Task: estimate the DFT-HSE06 result for an In atom (bonded to 5 O at 2.07 to 2.26 Å and 1 Cl at 2.61 Å; bonded to the added Cl; 1.8 Å into the amorphous InGaZnO4 from the interface) at an O vacancy with added 2 Cl (charge 0; 1.9 Å into the amorphous InGaZnO4 from the interface) in a stack of a-SiO2 on a-InGaZnO4 (model 2) (remark: one small model of the interface; includes a wider rearrangement of the stack).
Answer: intrinsic-atomic-orbital (IAO) charge of In (ground state) 1.20 e